{"formula": "complex of ReClF5 with AlCl2F formed when ReF6 and AlCl3 exchange ligands in the gas phase", "case": "doublet spin state", "xc": "ωB97X-D3(BJ)", "S_rel (298 K, 1 bar, separated reactants as zero) [J/(mol K)]": -147.5, "r_F–Al (extra reactant–reactant bond) [angstrom]": 1.91, "MBO(F–Al) for the additional bond between reactants 1 and 2": 0.42, "q_Hirshfeld (first reactant fragment) [e]": -0.02, "net spin population on the first reactant fragment": 0.87}
{"formula": "reactant complex of the gas-phase oxidative addition Rh(hfac)(CO) + CH3OH → RhH(CH3O)(hfac)(CO)", "case": "singlet; hfac: hexafluoroacetylacetonate", "xc": "ωB97X-D3(BJ)", "S_rel (298 K, 1 bar, separated reactants as zero) [J/(mol K)]": -162.8, "q_Hirshfeld (first reactant fragment) [e]": -0.21}